Computed values

Ba₄CaSb₃O₁₂ (Im3̄m), (100) face by DFT-r2SCAN -> surface energy 0.74 J m-2
PbSnS2 (P21/m), temperature: 600, bands: hse06, carriers: electrons, doping: 19 by perturbation theory (r²SCAN) -> high-frequency dielectric constant ε_∞ used in the AMSET calculation 11.8
Ca₃Cu₂Zn₂P₄ (P3̄m1), (0001) face by DFT-r2SCAN -> surface energy 0.58 J m-2
TlLaMo₂O₈ (I4̄) by r²SCAN with independent particles and HSE06's gap -> ν_d 16.6, difference in optical absorption threshold between polarizations 0.20 eV, high-frequency dielectric constant ε_∞ in the independent-particle approximation 4.78, theoretical maximum solar cell efficiency for a film 500 nm thick 2.4 %, abs. coeff. (589 nm) 0.00 per μm
BiNb₅O₄ (P4/mmm) by DFT-r2SCAN -> crystal density 8.02 g/cc, atomisation energy per atom 6.18 eV atom⁻¹, N(E_F) 0.60 per eV per atom
zinc silicate phase II by r²SCAN, of the electrons alone, at long wavelengths -> Δn 0.020, RI 1.794 [experimental value: Zn2SiO4 (phase not stated): size of the birefringence 0.009 (at 589 nm, biaxial form); Zn2SiO4 (willemite): refractive index 1.691 (natural mineral)]
La14Ti12O45 (P1) by r²SCANh -> high-frequency dielectric constant 5.20, min. optical phonon freq. (Γ point) 17 cm⁻¹, highest Γ-point phonon frequency including LO–TO splitting 813 cm⁻¹
ScZr₃N₄ (Pm3̄m) by DFT-r2SCAN -> bulk elastic modulus 253 GPa
γ-indium monoselenide (R3m) by r²SCAN+rVV10 -> calculated Kane energy parameter of the lowest vertical band-to-band transition 3.09 eV
WMo2Tc3Al (P4/mmm), (107) surface by DFT-PBEsol -> surface energy 3.00 J m-2
C40 TaSi2 (P6222) by DFT-r2SCAN -> total magnetic moment per atom 0.00 μB per atom
Li₂SrGeS₄ (I4̄2m) by DFT-HSE06 -> total magnetic moment per atom 0.00 μB per atom